{"formula": "Ti4CO5", "sg": "C2/m", "xc": "r2SCAN", "ρλ figure of merit [10⁻¹⁶ Ω m²]": 25.2, "(ρλ)_min (best transport axis) [10⁻¹⁶ Ω m²]": 16.7, "resistivity scaling figure of merit ρ0 × λ (worst axis) [10⁻¹⁶ Ω m²]": 46.1, "current spin polarization P (majority minus minority) [%]": 0.00}
{"formula": "orthorhombic nickel orthoarsenate", "xc": "r2SCAN+DMFT at 600 K with no U on the anions, paramagnetic, at long wavelengths", "DMFT refractive index n in the long-wavelength limit": 1.971}
{"formula": "GaSbTe", "sg": "Pnma", "xc": "r2SCAN+rVV10", "B0 [GPa]": 29}
{"formula": "Sb3ScTe6", "sg": "R-3m", "xc": "r2SCAN+rVV10", "B0 [GPa]": 30}
{"formula": "wurtzite-derived Mg2N3P", "xc": "AMSET without the carriers' screening of phonons (r2SCAN's bands fitted to HSE06's, with spin-orbit coupling)", "Fröhlich scattering fraction for holes in the impurity-free crystal at 900 K [%]": 84, "best-to-worst-axis S²σ ratio at 900 K from AMSET, at the hole concentration that maximises the best-axis S²σ": 2.6, "(S²σ)_max for hole doping along the highest-PF axis (AMSET, T = 900 K) [μW/(cm K²)]": 9.0, "AMSET electrical conductivity at 900 K for a hole concentration of 10¹⁹ cm⁻³ [S/cm]": 4, "AMSET carrier mobility at a p-type doping level of 10¹⁹ cm⁻³ and T = 900 K [cm2/V·s]": 2}
{"formula": "N3PSi", "sg": "P21", "xc": "r2SCAN, without spin-orbit coupling, over all directions", "conduction-band effective mass [mₑ]": 0.66}
{"formula": "scandium sesquisulfide", "sg": "Fddd", "xc": "HSE06", "κL along the highest-κL direction (BTE, HSE06, 300 K) [W/m-K]": 5.35}
{"formula": "AgAlGeTe4", "sg": "I-4", "xc": "r2SCAN+rVV10", "mass per unit volume [g/cc]": 5.51, "energy above the lowest-energy combination of other phases [meV atom⁻¹]": -6, "cohesive energy of the solid [eV atom⁻¹]": 3.25}
{"formula": "Ba6Sb3O2", "sg": "I4/mmm", "xc": "r2SCAN", "absolute reflectance anisotropy between polarizations at 633 nm [points]": 1}
{"formula": "cobalt(II) telluride", "sg": "P63/mmc", "xc": "r2SCAN+rVV10", "chroma": 5, "CIELAB L*": 75.2, "redness (a*)": 3, "color coordinate b*": 4, "minimum principal-axis plasma energy ħω_p,min [eV]": 1.85, "ωp,mid/ωp,max (principal values)": 0.95}
{"formula": "beta-Cu3Ti(011) slab", "xc": "r2SCAN", "surface energy γ [J m⁻²]": 2.01}
{"formula": "Cs2AgScCl6", "sg": "Fm-3m", "xc": "r2SCAN", "mass per unit volume [g/cc]": 3.65, "energy above the lowest-energy combination of other phases [meV atom⁻¹]": -17, "cohesive energy of the solid [eV atom⁻¹]": 3.69}
{"formula": "CaPr2Sn2", "sg": "P4/mbm", "xc": "r2SCAN", "ΔEf [eV atom⁻¹]": -0.84}
{"formula": "Mg4O5Zn", "sg": "I4/m", "xc": "HSE06", "total magnetic moment per atom [μ_B/atom]": 0.00}
{"formula": "YAgTe2", "sg": "P-421m", "xc": "HSEsol", "total magnetic moment per atom [μ_B/atom]": 0.00}
{"formula": "Ti2TaSn", "sg": "Cmcm", "xc": "r2SCAN", "theoretical band gap [eV]": 0.00}
{"formula": "Co3ErSn6V3", "sg": "P6mm", "case": "gap: HSE06, wavelength: 365, period: 100, width: 30, height: 150", "xc": "Meep, on r2SCAN", "wire-grid extinction ratio (ER) at λ = 365 nm [dB]": 39.3, "365 nm transmittance as a wire-grid polarizer [%]": 63}
{"formula": "K2Pd4P3", "sg": "I-4m2", "xc": "r2SCAN", "total magnetic moment per atom [μ_B/atom]": 0.00}
{"formula": "Hf3N2Zr", "sg": "C2/m", "xc": "r2SCAN", "electrical resistivity at 300 K [uOhm cm]": 60.7}
{"formula": "AsCuIn2S2", "sg": "I-4m2", "xc": "HSE06", "total magnetic moment per atom [μ_B/atom]": 0.00}
{"formula": "strontium gallate", "sg": "P21/c", "xc": "r2SCANh", "theoretical band gap [eV]": 4.75, "lab value": "SrGa2O4 (phase not stated): optical gap = 4.7 eV (optical absorption)"}
{"formula": "Li2ZnSnS4", "sg": "Pc", "xc": "phonons at Γ and the response to a field (r2SCAN+rVV10)", "low-frequency dielectric constant used as input to AMSET": 7.3, "effective phonon energy for polar optical scattering [meV]": 43}
{"formula": "Cu3Sc3Zn", "sg": "Cmcm", "xc": "r2SCAN", "mass per unit volume [g/cc]": 5.42, "energy above the lowest-energy combination of other phases [meV atom⁻¹]": 49, "cohesive energy of the solid [eV atom⁻¹]": 3.85, "DOS at EF [per eV per atom]": 0.77}
{"formula": "F3NaPd", "sg": "Pnma", "xc": "HSE06", "theoretical minimum direct energy gap [eV]": 3.84, "mass per unit volume [g/cc]": 4.62, "energy above the lowest-energy combination of other phases [meV atom⁻¹]": 23}